First-principles data

compound  space group  system  theory  formation energy [eV]
HfWS₂Se₂  P3m1  neutral selenium vacancy defect (next to 3 Hf), 24-atom host supercell, chemical potentials taken from the elemental phases  rVV10  1.85